α-bismuth(III) selenide, vanadium on the bismuth site by hybrid DFT (HSE06) (remark: this method missed its lab check) -> most positive thermodynamically stable charge state 0.00 e, minimum stable charge q_min -1 e